compound  symmetry  system  functional  remark  ionization potential [eV]
Hf3TiSe8  -  neutral Se-on-Hf antisite in a sheet, 36-atom cell  GGA-PBE  -  5.5
alpha-Hg<sub>2</sub>MoO<sub>4</sub>  -  nanosheet, 1 layer thick  rev-vdW-DF2  -  7.2
SrTe  -  film, in (110) orientation,, ~9 Å thick  DFT-LDA  -  4.2
cerussite (PbCO3)  Pnma  (010) surface, 10.5 Å film  GGA-PBEsol  -  6.8
GaAlP2  R3m  (11-20) surface, 7.7 Å film  RPBE+D3+SOC  -  5.5
Y<sub>2</sub>ScAlO<sub>6</sub>  #187  (11-20)-oriented surface, film thickness 5.3 Å  GGA-PBEsol  -  4.9
GeSSe  #156  nanosheet, 1 layer thick  SCAN  doubtful  5.8
InGaZnO4  R3m  (11-20) surface, 8.4 Å film  DFT-LDA  -  6.5
HfO<sub>2</sub>  #29  (100)-oriented surface, film thickness 7.9 Å  PW91  -  6.9
ordered Sn<sub>0.5</sub>Ge<sub>0.5</sub>S<sub>0.5</sub>Se<sub>0.5</sub>  #11  nanosheet, 1 layer thick  PBE0@PBE  -  5.3
ordered GaP<sub>0.4</sub>As<sub>0.6</sub>  #44  (100)-oriented surface, film thickness 3.9 Å  HSE06@PBE  -  5.8
Al<sub>3</sub>As<sub>2</sub>Sb  #44  (100)-oriented surface, film thickness 4.1 Å  HSE  -  5.9